Computed values

[r2SCAN+rVV10] a 5-layer stack of MoS2 in AbA BaB AcA CbC BcB stacking, sites lettered from the bottom, anions in capitals (remark: not checked against measurements): valence band maximum at the Γ point with respect to the top-surface vacuum level = -5.562 eV, layer 1 contribution to the VBM (layers counted from the bottom) = 1 %, layer 2 contribution to the VBM (layers counted from the bottom) = 12 %, layer 3 contribution to the VBM (layers counted from the bottom) = 35 %, layer 4 contribution to the VBM (layers counted from the bottom) = 41 %, layer 5 contribution to the VBM (layers counted from the bottom) = 11 %
[rev-vdW-DF2 with spin-orbit coupling] 4L WS2 in the AbA/CaC/AcA/CbC configuration, stacking listed bottom to top, anions in uppercase (remark: not checked against measurements): valence band maximum at the Γ point with respect to the top-surface vacuum level = -5.429 eV, layer 1 contribution to the VBM (layers counted from the bottom) = 12 %, layer 2 contribution to the VBM (layers counted from the bottom) = 38 %, layer 3 contribution to the VBM (layers counted from the bottom) = 38 %, layer 4 contribution to the VBM (layers counted from the bottom) = 12 %, E_CBM at wave vector 0.53 × ΓK w.r.t. the vacuum above the top surface = -4.382 eV
[rev-vdW-DF2] a stack of MoS2, WS2 and WS2 (bottom to top) in AbA BcB CaC stacking, sites lettered from the bottom, anions in capitals, strained to a common lattice (remark: not checked against measurements): valence band edge Ev relative to the vacuum above the top surface = -5.498 eV, CBM energy referenced to the top-surface vacuum level = -4.518 eV
[optB86b-vdW] 5-layer stack of WSe2 in AbA BcB CaC AcA CbC stacking, stacking listed bottom to top, anions in uppercase (remark: not checked against measurements): valence band edge Ev relative to the vacuum above the top surface = -5.111 eV, CBM energy referenced to the top-surface vacuum level = -4.045 eV
[rev-vdW-DF2 with spin-orbit coupling] bilayer of α-In2Se3 (fourfold side down) in AbBcA BcCaB stacking, stacking listed bottom to top, anions in uppercase (remark: not checked against measurements; rough, as the gap is nearly or fully closed; a layer's own planes slip at some shifts, so it may keep its form only by symmetry): VBM vs. upper vacuum level (at 0.30 of Γ→M) = -6.457 eV, layer 1 contribution to the VBM (layers counted from the bottom) = 0.00 %, layer 2 contribution to the VBM (layers counted from the bottom) = 100 %, E_CBM at wave vector 0.04 × ΓK w.r.t. the vacuum above the top surface = -6.439 eV, layer 1 contribution to the CBM (layers counted from the bottom) = 3 %, layer 2 contribution to the CBM (layers counted from the bottom) = 97 %
[r2SCAN+rVV10] 5-layer stack of BN in Ab Bc Ab Bc Cb stacking, stacking listed bottom to top, anions in uppercase (remark: not checked against measurements): valence band maximum at the K point with respect to the top-surface vacuum level = -5.972 eV, layer 1 contribution to the VBM (layers counted from the bottom) = 98 %, layer 2 contribution to the VBM (layers counted from the bottom) = 0.00 %, layer 3 contribution to the VBM (layers counted from the bottom) = 2 %, layer 4 contribution to the VBM (layers counted from the bottom) = 0.00 %, layer 5 contribution to the VBM (layers counted from the bottom) = 0.00 %